1. MgCd2Sn2Se5(11-20) slab [R3m], 8.1 Å slab: HSE CBM depth below vacuum 3.94 eV